First-principles data

gaseous CH3C(CH2)CHCH by ωB97M-V//ωB97X-D3(BJ) (remark: not checked against measurements) -> adiabatic electron affinity (EA_a) 1.12 eV
gaseous V(NH2)4, name: tetraamidovanadium by ωB97M-V//ωB97X-D3(BJ) (remark: not checked against measurements) -> adiabatic electron affinity (EA_a) 0.75 eV
gaseous GaMe2(OEt), name: ethoxodimethylgallium by ωB97M-V//ωB97X-D3(BJ) (remark: not checked against measurements; the ion is at best metastable) -> adiabatic electron affinity (EA_a) -0.01 eV, anion vertical detachment energy 0.93 eV
gaseous Si(OEt)2, name: diethoxosilicon by B2GP-PLYP-D3(BJ)//ωB97X-D3(BJ) (remark: not checked against measurements; more diffuse functions might bind the anion more; the ion is at best metastable) -> adiabatic electron affinity (EA_a) -0.27 eV, anion vertical detachment energy 0.07 eV
gaseous B(NMe2)2, name: bis(dimethylamido)boron by r²SCAN-D4//ωB97X-D3(BJ) (remark: not checked against measurements; the ion is at best metastable) -> adiabatic electron affinity (EA_a) -0.23 eV, anion vertical detachment energy 0.06 eV
gaseous RuH3, name: ruthenium trihydride by r²SCAN-D4//ωB97X-D3(BJ) (remark: not checked against measurements; a ground state's spin is unsure) -> adiabatic electron affinity (EA_a) 1.00 eV, anion vertical detachment energy 0.97 eV
gaseous BH(NMe2), name: (dimethylamido)hydridoboron by r²SCAN-D4//ωB97X-D3(BJ) (remark: not checked against measurements; the ion is at best metastable) -> adiabatic electron affinity (EA_a) -0.26 eV, anion vertical detachment energy -0.04 eV
gaseous WBr2, name: tungsten dibromide by B2GP-PLYP-D3(BJ)//ωB97X-D3(BJ) (remark: not checked against measurements; a ground state's spin is unsure) -> adiabatic electron affinity (EA_a) 1.96 eV, anion vertical detachment energy 2.17 eV
gaseous SiH2(nBu), name: butyldihydridosilicon by CCSD(T)//ωB97X-D3(BJ) -> adiabatic electron affinity (EA_a) 1.28 eV
gaseous AuI2, name: gold diiodide by ωB97M-V//ωB97X-D3(BJ) (remark: not checked against measurements; includes a large, rough spin-orbit shift) -> adiabatic electron affinity (EA_a) 4.25 eV
gaseous SF3Cl, name: chlorotrifluorosulfur by ωB97M-V//ωB97X-D3(BJ) -> adiabatic electron affinity (EA_a) 2.23 eV
gaseous C2F3I, name: trifluoroiodoethylene by B2GP-PLYP-D3(BJ)//ωB97X-D3(BJ) (remark: not checked against measurements) -> adiabatic electron affinity (EA_a) 0.96 eV, anion vertical detachment energy 2.58 eV